Computed values

A defect pair of a S substitutional on As and the Ga vacancy (SAs–VGa) in zincblende GaAs (charge -1, spin 1/2, about Cs symmetry, nucleus: As with 4 Ga at 2.45 to 2.50 Å, 4.17 Å from the atom with the most spin, mean of 2 alike) was studied in PBEsol on HSE06 geometries (remark: the isotropic part lacks core polarization; in a test radical the isotropic part was over 25% off the all-electron value), where its isotropic part of the ⁷⁵As hyperfine interaction equals 15.5 MHz and its ⁷⁵As anisotropic HFCC (A∥ − A_iso)/2 equals 14.7 MHz.